First-principles data

With DFT-HSE06, we obtain for a substitutional Y impurity at the Al site in wurtzite AlN (charge +1, spin 1/2, about Cs symmetry, nucleus: Al with 4 N at 1.86 to 1.90 Å, 5.27 Å from the atom with the most spin, mean of 2 alike) (remark: the isotropic part lacks core polarization) an a_iso(²⁷Al) of 2.38 MHz and a ²⁷Al dipolar hyperfine coupling b (A∥ = a_iso + 2b) of 0.16 MHz.
Calculations on an Al vacancy defect adjacent to a substitutional Ca impurity at the Al site in alpha-Al2O3 (charge -3, spin 1/2, about C1 symmetry, nucleus: Al with 6 O at 1.82 to 1.97 Å, 3.86 Å from the atom with the most spin) with r2SCAN on HSE06 geometries (remark: the isotropic part lacks core polarization) yield an a_iso(²⁷Al) of 14.7 MHz and a ²⁷Al dipolar hyperfine coupling b (A∥ = a_iso + 2b) of 3.89 MHz.